compound	space group	case	theory	remark	result
GeBiSbTe₄	-	free-standing 2D crystal, bilayer, parallel stacking, Te over Ge	rev-vdW-DF2	doubtful	work function φ 5.37 eV
SnS2	-	sheet	HSE06	-	calculated bandgap energy 2.43 eV
InTe (indium monotelluride)	-	free-standing 2D crystal	r2SCAN+D3(BJ)	-	VBM depth below vacuum 5.66 eV
Y2TaNbO8	P-1	2 + 2 superlattice	PBEsol	-	volumetric mass density 6.651 g cm⁻³; average nearest-neighbor distance ⟨dNN⟩ 1.971 Å; unit cell dimension a 5.098 Å; cell parameter along the b axis 5.407 Å; c-axis lattice parameter 10.57 Å; mean separation ⟨d⟩ between niobium and its 4 closest neighbors 1.914 Å
ordered Mo₀.₅W₀.₅Ru₂Co	P6̄m2, hexagonal	(2,2) superlattice	LDA	doubtful	enthalpy of formation 0.15 eV atom⁻¹
In₂Te₃ (indium(III) telluride)	-	free-standing 2D crystal, bilayer, 0° twist, Te atop Te	r2SCAN+D3(BJ)	-	work function φ 5.57 eV
Mo₂P₂O	R3̄m, rhombohedral	-	PBEsol	-	average volume per atom 17.7 Å^3/atom
ThNBr (thorium nitride bromide)	P4/nmm, tetragonal	-	LDA	doubtful	harmonic average of the effective mass of holes over crystal directions 1.015 m_e
LiAg	R3̄m, rhombohedral	(1,1) superlattice	r2SCAN+D4	-	ρλ along the c-axis 10.85 10⁻¹⁶ Ω m²
MgZnSi2N4	P3m1	2 + 2 superlattice	PET-MAD-S 1.6 (machine-learned potential)	-	average volume per atom 10.6 Å^3/atom
BaNiPdAs2	P2/m	2 + 2 superlattice	PET-OMat-S (machine-learned potential)	-	bulk modulus B0 50 GPa
CdInAlS₄	-	free-standing 2D crystal, bilayer, 0° twist, S atop S	PBE+D3(BJ)	doubtful	VBM depth below vacuum 5.05 eV